We ran HSE06 hybrid DFT on cubic CaY₂O₄ (space group Fd3̄m, #227) and found that its ΔHf is -3.47 eV per atom.
We ran r2SCAN meta-GGA on triclinic Cs₂LiP₇ (space group P1, #1) and found that its ΔHf is -0.47 eV per atom.
We ran r²SCAN+U on MnAlCrO₄ spinel (space group Imma, #74) and found that its ΔHf is -2.69 eV per atom.
We ran r²SCAN+rVV10 on monoclinic Cd₂Si₂SbAs₃ (space group C2, #5) and found that its ΔHf is -0.12 eV per atom.
When tetragonal Na₃NpF₈ (space group I4/mmm, #139) is calculated with r2SCAN meta-GGA, the ΔHf is -3.36 eV per atom. When it is measured, the formation enthalpy is -3714 kJ/mol (298.15 K, derived from reaction data).
We ran DFT (PBE) on orthorhombic VOF (space group Fddd, #70) and found that its ΔHf is -2.41 eV per atom.
When monoclinic Ba₂Eu(BO₃)₂ (space group Cm, #8) is calculated with r2SCAN meta-GGA, the ΔHf is -2.96 eV per atom.
When monoclinic Mn₄Si (space group C2/m, #12) is calculated with r2SCAN meta-GGA, the ΔHf is -0.12 eV per atom.
We ran r2SCAN meta-GGA on orthorhombic CsUSbO₆ (space group Imma, #74) and found that its ΔHf is -2.49 eV per atom.
When ReCoP (space group Pnma) is calculated with DFT (PBE), the ΔHf is -0.35 eV per atom.
We ran r2SCAN meta-GGA on hexagonal UTa₂WC₄ (space group P6₃/mmc, #194) and found that its ΔHf is -0.43 eV per atom.
When tetragonal Zr₂NiIn₈ (space group P4/mmm, #123) (without spin polarization) is calculated with r2SCAN meta-GGA, the ΔHf is -0.25 eV per atom.